First-principles data

Q: What does HSE06 on r2SCAN geometries give for an O atom (bonded to 4 In; 3.83 Å from the defect) at interstitial H (charge -1; as H on metal; nearest metals In at 1.7 Å, In at 1.8 Å, In at 2.7 Å, Zn at 3.4 Å and Zn at 3.6 Å) in amorphous ternary oxide containing indium and zinc in a mole ratio of 5 to 1 (remark: such values missed their lab check; a learned potential made the glass; usually not the lowest form at this charge)?
A: The ¹⁷O NMR quadrupolar coupling parameter C_Q is 2.72 MHz.

Q: What does HSE06 on r2SCAN geometries give for an O atom (bonded to 2 Ga and 1 Zn; 3.86 Å from the defect) at interstitial H (charge -1; as H on metal; nearest metals Zn at 1.6 Å, Zn at 1.7 Å, Ga at 2.7 Å, Zn at 3.0 Å and Ga at 3.5 Å) in amorphous ternary oxide containing gallium and zinc in a mole ratio of 1 to 2 (remark: such values missed their lab check; a learned potential made the glass; usually not the lowest form at this charge; includes a lasting rearrangement of the glass)?
A: The ¹⁷O NMR quadrupolar coupling parameter C_Q is 4.56 MHz.

Task: estimate the HSE06 on r2SCAN geometries result for an O atom (bonded to 1 In, 1 Ga and 1 Zn at 1.82 to 2.12 Å) in amorphous In-Ga-Zn oxide (In:Ga:Zn = 1:1:2) (defect-free, quenched sample 7) (remark: such values missed their lab check; a learned potential made the glass).
Answer: ¹⁷O NMR quadrupolar coupling parameter C_Q 5.61 MHz

Q: What does HSE06 on r2SCAN geometries give for an O atom (bonded to 3 In and 1 Ga; 2.98 Å from the defect) at an O vacancy holding one H (charge -1; as H on metal; the missing O was bonded to 2 In and 1 Ga; nearest metals In at 1.9 Å, In at 2.1 Å, Ga at 2.4 Å, Ga at 3.3 Å and Ga at 3.4 Å) in amorphous In-Ga-Zn oxide (In:Ga:Zn = 3:2:1) (remark: such values missed their lab check; a learned potential made the glass; it may ionize in a larger cell; metals trap two of the electrons, and in HSE06 such forms are almost never as stable as charge +1)?
A: The ¹⁷O NMR quadrupolar coupling parameter C_Q is 3.55 MHz.

Q: What does LAK on r2SCAN geometries give for an O atom (bonded to 4 In; 3.23 Å from the defect) at interstitial H (charge +1; as a hydroxyl; nearest metals In at 2.5 Å, In at 2.6 Å, In at 2.7 Å, In at 2.8 Å and In at 3.0 Å) in amorphous-phase In<sub>2</sub>O<sub>3</sub> (remark: such values missed their lab check; a learned potential made the glass)?
A: The ¹⁷O NMR quadrupolar coupling parameter C_Q is -2.96 MHz.

Task: estimate the HSE06 on r2SCAN geometries result for an O atom (bonded to 2 In and 2 Zn; 2.77 Å from the defect) at interstitial H (charge -1; as H on metal; nearest metals Zn at 1.6 Å, Zn at 1.7 Å, In at 2.9 Å, In at 3.3 Å and Zn at 3.6 Å) in amorphous In-Zn oxide (In:Zn = 2:1) (remark: such values missed their lab check; a learned potential made the glass; usually not the lowest form at this charge; includes a lasting rearrangement of the glass).
Answer: ¹⁷O NMR quadrupolar coupling parameter C_Q -2.01 MHz

Q: What does LAK on r2SCAN geometries give for an O atom (bonded to 2 In and 2 Ga; 3.27 Å from the defect) at an O vacancy (charge 0; the missing O was bonded to 2 In and 2 Ga; nearest metals Ga at 1.6 Å, In at 1.8 Å, In at 2.5 Å, Ga at 2.8 Å and Zn at 2.9 Å) in amorphous mixed oxide of indium, gallium and zinc in the atomic proportions 2:3:1 (remark: such values missed their lab check; a learned potential made the glass)?
A: The ¹⁷O NMR quadrupolar coupling parameter C_Q is 3.03 MHz.

Q: What does r2SCAN give for an O atom (bonded to 1 In and 2 Ga at 1.84 to 2.26 Å) in amorphous ternary oxide containing indium and gallium in a mole ratio of 1 to 5 (defect-free quenched configuration #3) (remark: such values missed their lab check; a learned potential made the glass)?
A: The ¹⁷O NMR quadrupolar coupling parameter C_Q is 6.10 MHz and the electric field gradient asymmetry parameter is 0.49.

Q: What does r2SCAN give for an O atom (bonded to 3 In; 2.89 Å from the defect) at interstitial H (charge +1; as a hydroxyl; nearest metals In at 2.4 Å, In at 2.6 Å, In at 2.7 Å, In at 2.8 Å and In at 3.1 Å) in amorphous mixed oxide of indium, gallium and zinc in the atomic proportions 10:1:1 (remark: such values missed their lab check; a learned potential made the glass; the sign means little, as η is near 1)?
A: The ¹⁷O NMR quadrupolar coupling parameter C_Q is 4.47 MHz and the electric field gradient asymmetry parameter is 0.95.

Q: What does r2SCAN give for an O atom (bonded to 2 In and 2 Zn; 3.91 Å from the defect) at interstitial H (charge -1; as H on metal; nearest metals Zn at 1.6 Å, In at 2.0 Å, In at 3.3 Å, In at 3.3 Å and Zn at 3.4 Å) in amorphous mixed oxide of indium, gallium and zinc in the atomic proportions 5:1:6 (remark: such values missed their lab check; a learned potential made the glass; usually not the lowest form at this charge)?
A: The ¹⁷O NMR quadrupolar coupling parameter C_Q is 5.02 MHz and the electric field gradient asymmetry parameter is 0.31.

Q: What does LAK on r2SCAN geometries give for an O atom (bonded to 2 Ga and 2 Zn; to 2 Ga and 1 Zn without the defect; 3.76 Å from the defect) at interstitial H (charge +1; as a hydroxyl; nearest metals Zn at 2.3 Å, Ga at 2.4 Å, Zn at 2.5 Å, Ga at 2.6 Å and Zn at 3.1 Å) in amorphous mixed oxide of indium, gallium and zinc in the atomic proportions 1:1:4 (remark: such values missed their lab check; a learned potential made the glass; includes a lasting rearrangement of the glass)?
A: The ¹⁷O NMR quadrupolar coupling parameter C_Q is 4.14 MHz.

Q: What does LAK on r2SCAN geometries give for an O atom (bonded to 2 Ga and 2 Zn; 3.28 Å from the defect) at an O vacancy holding one H (charge +1; as H on metal; the missing O was bonded to 2 Ga and 1 Zn; nearest metals Ga at 1.8 Å, Ga at 1.9 Å, Zn at 2.6 Å, Zn at 2.9 Å and Ga at 3.3 Å) in amorphous Ga-Zn oxide (Ga:Zn = 1:1) (remark: such values missed their lab check; a learned potential made the glass)?
A: The ¹⁷O NMR quadrupolar coupling parameter C_Q is -2.37 MHz.

Q: What does HSE06 on r2SCAN geometries give for an O atom (bonded to 2 Ga and 1 Zn; 3.08 Å from the defect) at interstitial H (charge -1; as a hydroxyl; nearest metals Zn at 2.3 Å, Ga at 2.4 Å, Zn at 2.9 Å, Ga at 2.9 Å and Ga at 3.1 Å) in amorphous ternary oxide containing gallium and zinc in a mole ratio of 2 to 1 (remark: such values missed their lab check; a learned potential made the glass; metals trap two of the electrons; includes a lasting rearrangement of the glass)?
A: The ¹⁷O NMR quadrupolar coupling parameter C_Q is 5.58 MHz.

Q: What does HSE06 on r2SCAN geometries give for an O atom (bonded to 4 In; 2.99 Å from the defect) at interstitial H (charge -1; as H on metal; nearest metals In at 1.8 Å, In at 2.1 Å, Zn at 3.0 Å, In at 3.1 Å and In at 3.4 Å) in amorphous mixed oxide of indium, gallium and zinc in the atomic proportions 4:1:1 (remark: such values missed their lab check; a learned potential made the glass; usually not the lowest form at this charge)?
A: The ¹⁷O NMR quadrupolar coupling parameter C_Q is 2.71 MHz.

Q: What does LAK on r2SCAN geometries give for an O atom (bonded to 3 In; 3.18 Å from the defect) at an O vacancy holding one H (charge +1; as H on metal; the missing O was bonded to 3 In and 1 Ga; nearest metals In at 2.0 Å, In at 2.1 Å, Ga at 2.1 Å, In at 2.7 Å and Ga at 3.7 Å) in amorphous In-Ga oxide (In:Ga = 3:1) (remark: such values missed their lab check; a learned potential made the glass)?
A: The ¹⁷O NMR quadrupolar coupling parameter C_Q is 2.98 MHz.

Task: estimate the HSE06 on r2SCAN geometries result for an O atom (bonded to 3 In and 1 Zn; 2.90 Å from the defect) at interstitial H (charge -1; as H on metal; nearest metals Zn at 1.7 Å, Zn at 1.9 Å, Zn at 2.5 Å, Zn at 2.8 Å and Zn at 3.1 Å) in amorphous mixed oxide of indium, gallium and zinc in the atomic proportions 2:1:3 (remark: such values missed their lab check; a learned potential made the glass; usually not the lowest form at this charge; includes a lasting rearrangement of the glass).
Answer: ¹⁷O NMR quadrupolar coupling parameter C_Q -2.12 MHz

Task: estimate the LAK on r2SCAN geometries result for an O atom (bonded to 1 Ga and 3 Zn; 2.82 Å from the defect) at interstitial H (charge +1; as a hydroxyl; nearest metals In at 2.6 Å, Zn at 2.7 Å, In at 2.8 Å, Zn at 2.9 Å and In at 3.0 Å) in amorphous In-Ga-Zn oxide (In:Ga:Zn = 1:2:1) (remark: such values missed their lab check; a learned potential made the glass).
Answer: ¹⁷O NMR quadrupolar coupling parameter C_Q 1.90 MHz

Task: estimate the LAK on r2SCAN geometries result for an O atom (bonded to 2 In, 1 Ga and 1 Zn; 3.33 Å from the defect) at an O vacancy (charge +2; the missing O was bonded to 3 In and 1 Zn; nearest metals Zn at 2.1 Å, In at 2.5 Å, In at 2.6 Å, In at 2.8 Å and Zn at 3.1 Å) in amorphous mixed oxide of indium, gallium and zinc in the atomic proportions 5:1:3 (remark: such values missed their lab check; a learned potential made the glass; includes a lasting rearrangement of the glass).
Answer: ¹⁷O NMR quadrupolar coupling parameter C_Q 2.68 MHz

Q: What does r2SCAN give for an O atom (bonded to 3 Ga; 3.68 Å from the defect) (the lower in coupling of 2 such) at an O vacancy holding two H (charge 0; as two H on metals; the missing O was bonded to 3 Ga; nearest metals Ga at 1.9 Å, Ga at 2.2 Å, Ga at 2.6 Å, Ga at 2.7 Å and Ga at 2.9 Å) in amorphous-phase Ga<sub>2</sub>O<sub>3</sub> (remark: such values missed their lab check; a learned potential made the glass)?
A: The ¹⁷O NMR quadrupolar coupling parameter C_Q is 5.76 MHz and the electric field gradient asymmetry parameter is 0.56.

Q: What does LAK on r2SCAN geometries give for an O atom (neighbours Zn at 1.89 Å (which has 3 O), Zn at 1.96 Å (4 O), Zn at 2.00 Å (4 O), Zn at 2.10 Å (4 O); 2.46 Å from the defect) at an O vacancy (charge +2; the missing O was bonded to 1 In, 1 Ga and 2 Zn; nearest metals Ga at 1.9 Å, Zn at 2.3 Å, Zn at 2.3 Å, In at 2.8 Å and Zn at 3.4 Å) in amorphous mixed oxide of indium, gallium and zinc in the atomic proportions 1:3:2 (remark: such values missed their lab check; a learned potential made the glass)?
A: The ¹⁷O NMR quadrupolar coupling parameter C_Q is 3.45 MHz and the electric field gradient asymmetry parameter is 0.35.

Task: estimate the HSE06 on r2SCAN geometries result for an O atom (bonded to 1 In and 2 Zn; to 4 Zn without the defect; 1.76 Å from the defect) at an O vacancy (charge +2; the missing O was bonded to 2 In and 2 Zn; nearest metals In at 2.2 Å, Zn at 2.2 Å, In at 2.4 Å, Zn at 2.5 Å and Zn at 3.2 Å) in amorphous ternary oxide containing indium and zinc in a mole ratio of 1 to 5 (remark: such values missed their lab check; a learned potential made the glass; the structure isn't a minimum in HSE06; the sign means little, as η is near 1).
Answer: ¹⁷O NMR quadrupolar coupling parameter C_Q 3.26 MHz

Q: What does LAK on r2SCAN geometries give for an O atom (bonded to 3 Ga; 3.31 Å from the defect) at an O vacancy (charge 0; the missing O was bonded to 3 Ga and 1 Zn; nearest metals Ga at 1.4 Å, Ga at 1.8 Å, Zn at 2.6 Å, Ga at 2.8 Å and Ga at 3.5 Å) in amorphous Ga-Zn oxide (Ga:Zn = 5:1) (remark: such values missed their lab check; a learned potential made the glass; includes a lasting rearrangement of the glass)?
A: The ¹⁷O NMR quadrupolar coupling parameter C_Q is 4.60 MHz.

Task: estimate the HSE06 on r2SCAN geometries result for an O atom (bonded to 1 In and 3 Zn; 3.20 Å from the defect) at an O vacancy holding one H (charge +1; as H on metal; the missing O was bonded to 1 In and 2 Zn; nearest metals Zn at 1.8 Å, In at 2.1 Å, Zn at 2.4 Å, Zn at 3.4 Å and Zn at 3.5 Å) in amorphous In-Zn oxide (In:Zn = 1:1) (remark: such values missed their lab check; a learned potential made the glass; the structure isn't a minimum in HSE06).
Answer: ¹⁷O NMR quadrupolar coupling parameter C_Q 2.76 MHz

Task: estimate the r2SCAN result for an O atom (bonded to 1 In and 3 Ga at 1.84 to 2.23 Å) in amorphous ternary oxide containing indium and gallium in a mole ratio of 1 to 1 (defect-free quenched configuration #8) (remark: such values missed their lab check; a learned potential made the glass).
Answer: ¹⁷O NMR quadrupolar coupling parameter C_Q 1.61 MHz and electric field gradient asymmetry parameter 0.57